DFT results

At the HSE06 with r²SCAN's spin-orbit shift level, a WSeTe/SnS heterobilayer shows a computed band gap of the bottom layer of 2.13 eV and a computed band gap of the top layer of 1.49 eV.

According to evGW0 from r²SCAN, cubic F$_{10}$KY$_3$ (Fm-3m, No. 225) has a minimum direct band gap (evGW0) of 11.71 eV.